Ba4ZnIr3O12 in R-3m, no. 166 by HSE06 => sizes of the largest moments within atomic spheres (Ir) 0.92 μB, sizes of the largest moments within atomic spheres (O) 0.19 μB
Ba2YO3F in P4/nmm, no. 129 by GW (G0W0@r2SCAN) => computed band gap 5.6 eV
Y5PtTe4 in I4/mmm, no. 139 by r2SCAN+rVV10 => mean Bader charge (Y) 1.67 e, mean Bader charge (Pt) -2.34 e, mean Bader charge (Te) -1.50 e
ErPdAl in P-62m by r2SCAN => formation energy -0.9 eV per atom
C8H7BrO in Cc, no. 9 by r2SCAN+rVV10 => electron mass (at 25° from [10−1]) 12 m_e, electron mass (at 30° from [101]) 23 m_e, electron mass (along b) 43 m_e
α-KHF2 in I4/mcm by r2SCAN => bulk over shear modulus 1.99, longitudinal sound speed 4.66 km/s, transverse sound speed 2.56 km/s, mean sound speed 2.85 km/s, Debye temperature 358 K, minimum lattice thermal conductivity 0.97 W/(m K)
C7H13IO5 in C2, no. 5 by r2SCAN+rVV10 => volume 9 Å³ per atom
Y8GeAs4S3 in R-3m, no. 166 by r2SCAN => electrons per atom (filled shells, Y 4d) 2.0, electrons per atom (filled shells, Ge 4s) 1.3, band centre from the Fermi level (filled shells, Ge 4s) -8.41 eV, electrons per atom (filled shells, Ge 4p) 3.3, band centre from the Fermi level (filled shells, Ge 4p) -1.86 eV, electrons per atom (filled shells, As 4s) 1.5
La3Ni2Sn4 in C2/m, no. 12 by r2SCAN => states at the Fermi level per eV per atom of its element (La 5d) 0.57, states at the Fermi level per eV per atom of its element (La 4f) 0.064, states at the Fermi level per eV per atom of its element (Ni 3d) 0.69, states at the Fermi level per eV per atom of its element (Sn 5s) 0.017, states at the Fermi level per eV per atom of its element (Sn 5p) 0.35
strontium yttrate in Fd-3m, no. 227 by r2SCAN => distance to the next valence band 0.00 eV
TiPd5Al in P4/mmm, no. 123 by r2SCAN => field gradient Vzz (Ti) -1.19 ×10²¹ V/m², field gradient's asymmetry (Ti) 0.00, quadrupole coupling size (Ti) 7.08 MHz, highest NQR line (Ti) 1.52 MHz, field gradient Vzz (Al) -0.41 ×10²¹ V/m², field gradient's asymmetry (Al) 0.00
β-strontium imide by r2SCAN => field gradient Vzz (Sr) 4.79 ×10²¹ V/m², field gradient's asymmetry (Sr) 0.13, quadrupole coupling size (Sr) 35.3 MHz, highest NQR line (Sr) 5.88 MHz, field gradient Vzz (N) 6.37 ×10²¹ V/m², field gradient's asymmetry (N) 0.00